{"compound": "bare W(110)", "system": "reaction HfCp(NMe2)3 → C11H22HfN3* + H* (by C-H scission; HfCp(NMe2)3 = (cyclopentadienyl)tris(dimethylamido)hafnium) at a full inhibitor layer of isopropanol (bound by iPrOH → C3H7O* + ½ H2; 4.0 per nm²), less one molecule per cell,, 1.48 nm² cell, gas at 10 Pa", "method": "transition-state theory on rev-vdW-DF2//r²SCAN+rVV10", "remark": "not checked against measurements; a structure isn't fully relaxed; an unconfirmed saddle; with estimated vibrations", "log10 of the reverse rate constant in s⁻¹ at 250 °C": 7.7}
{"compound": "amorphous HfO2 with 6.7×10¹⁴ OH/cm²", "system": "reaction O-H* + TiCl4 → O-TiCl3* + HCl, 1.19 nm² cell, gas at 10 Pa", "method": "transition-state theory on ωB97M-V//r²SCAN+rVV10", "remark": "r2SCAN+rVV10 missed its lab check on sticking probabilities; one patch of a glass that a learned potential made", "log10 of the reverse rate constant in s⁻¹ at 250 °C": 6.3, "log10 of the reactive sticking probability at 250 °C": 0.0}
{"compound": "amorphous SiO2 with 4.1 OH per nm², carrying the product of O-H* + Mo(PhEt)2 → O-Mo(PhEt)(PhEt·H)*", "system": "reaction Mo(PhEt)(PhEt·H)* + H2 → MoH(PhEt)(PhEt·H)* + H* (with that H on an atom that held the fragment), 1.45 nm² cell, gas at 10 Pa", "method": "transition-state theory on optB88-vdW//r²SCAN+rVV10", "remark": "not checked against measurements; a lower path may exist; a product has no bond to the surface, and might desorb; a structure isn't fully relaxed; one patch of a glass that a learned potential made; other bonds change too; the precursor's own reaction is doubtful; the saddle covers only part of the step; the slab has a lower form", "log10 of the reverse rate constant in s⁻¹ at 250 °C": 5.6}
{"compound": "bare Mo(110)", "system": "reaction Hf(NMe2)4 → C8H23HfN4* + H* (by C-H scission; Hf(NMe2)4 = tetrakis(dimethylamido)hafnium) at a full inhibitor layer of butanal (bound by butanal → C4H7O* + ½ H2; 5.9 per nm²), less one molecule per cell,, 1.54 nm² cell, gas at 10 Pa", "method": "transition-state theory on optB88-vdW//r²SCAN+rVV10", "remark": "not checked against measurements; a product has no bond to the surface, and might desorb; with estimated vibrations", "log10 of the reverse rate constant in s⁻¹ at 250 °C": 1.7}
{"compound": "clean (100)-oriented TiN surface", "system": "reaction MoO2Cl2 → MoO2Cl2* (between the inhibitors) at a full inhibitor layer of aniline (bound by aniline → C6H6N* + ½ H2; 4.5 per nm²), 1.78 nm² cell, gas at 10 Pa", "method": "transition-state theory on r²SCAN+rVV10", "remark": "not checked against measurements; from a constrained structure, not a true saddle; the top may be a constrained point on the way into the layer; with estimated vibrations", "log10 of the reverse rate constant in s⁻¹ at 400 °C": -12.8, "log10 of the reactive sticking probability at 400 °C": -10.9}
{"compound": "bare Ru(0001) slab", "system": "reaction HfCp(NMe2)3 → C11H22HfN3* + H* (by C-H scission; HfCp(NMe2)3 = (cyclopentadienyl)tris(dimethylamido)hafnium) at a full inhibitor layer of N,N-dimethylaniline (bound by PhNMe2 → C8H10N* + ½ H2; 1.9 per nm²), 1.57 nm² cell, gas at 10 Pa", "method": "transition-state theory on r²SCAN+rVV10", "remark": "not checked against measurements; a product has no bond to the surface, and might desorb; with estimated vibrations", "log10 of the reverse rate constant in s⁻¹ at 250 °C": 7.6}
{"compound": "amorphous Si3N4 with 4.3 NH2 and 4.3 NH per nm², carrying the product of N-H* + Ru(EtCp)(dmpd) → N-Ru(EtCp)* + Hdmpd", "system": "reaction Ru(EtCp)* + H2 → RuH(EtCp)* + H* (with that H on an atom that held the fragment), 1.16 nm² cell, gas at 10 Pa", "method": "transition-state theory on HSE06-D3(BJ)//r²SCAN+rVV10", "remark": "not checked against measurements; a higher saddle may lie on the way; an unconfirmed saddle; from a constrained structure, not a true saddle; its edge-sharing tetrahedra may be unusually reactive; one patch of a glass that a learned potential made; the precursor's own reaction is doubtful; the reference surface relaxed to a lower form; the slab has a lower form", "log10 of the reverse rate constant in s⁻¹ at 250 °C": 5.6}
{"compound": "bare Pt(111) slab", "system": "reaction Mo(PhEt)2 → Mo(PhEt)* + PhEt* (Mo(PhEt)2 = bis(ethylbenzene)molybdenum), 1.07 nm² cell, gas at 10 Pa", "method": "transition-state theory on r²SCAN+rVV10", "remark": "this method missed its lab check on sticking probabilities; from a constrained structure, not a true saddle; its electronic state is in doubt; with estimated vibrations", "log10 of the reverse rate constant in s⁻¹ at 250 °C": 1.8}
{"compound": "amorphous Al2O3 with 7.2 OH per nm²", "system": "reaction O-H* + Si3H8 → O-SiH(SiH3)2* + H2, 1.11 nm² cell, gas at 10 Pa", "method": "transition-state theory on ωB97M-V//r²SCAN+rVV10", "remark": "r2SCAN+rVV10 missed its lab check on sticking probabilities; a higher saddle may lie on the way; one patch of a glass that a learned potential made; other bonds change too; the slab has a lower form", "log10 of the reverse rate constant in s⁻¹ at 250 °C": -0.6, "log10 of the reactive sticking probability at 250 °C": -8.7}
{"compound": "bare Cu(111) slab", "system": "reaction RuO4 → RuO4* (between the inhibitors) at a full inhibitor layer of benzotriazole (bound by benzotriazole → C6H4N3* + ½ H2; 4.7 per nm²), less one molecule per cell,, 1.48 nm² cell, gas at 10 Pa", "method": "transition-state theory on optB88-vdW//r²SCAN+rVV10", "remark": "not checked against measurements; from a constrained structure, not a true saddle; the inhibitors move aside, over an unknown barrier; the top may be a constrained point on the way into the layer; with estimated vibrations", "log10 of the reverse rate constant in s⁻¹ at 250 °C": -4.4, "log10 of the reactive sticking probability at 250 °C": -0.6}
{"compound": "OH-covered Cu2O(100) (5.6 bridging OH per nm²), a model for native Cu oxide", "system": "reaction [C4H9O3P]H* + Hf(NMe2)4 → [C4H9O3P]Hf(NMe2)3* + HNMe2 (Hf(NMe2)4 = tetrakis(dimethylamido)hafnium) at a full inhibitor layer of butylphosphonic acid (bound by BuPO3H2 + OH* → PC4H10O3* + H2O; 5.6 per nm²), less one molecule per cell,, 1.43 nm² cell, gas at 10 Pa", "method": "transition-state theory on HSE06-D3(BJ)//r²SCAN+rVV10", "remark": "not checked against measurements; a higher saddle may lie on the way; a surface atom is drawn up, over an unknown barrier; from a constrained structure, not a true saddle; includes a rearrangement of the surface; its electronic state is in doubt; other bonds change too; the reference layer relaxed to a lower form; the top may be a constrained point on the way into the layer; with estimated vibrations", "log10 of the reverse rate constant in s⁻¹ at 250 °C": 2.2}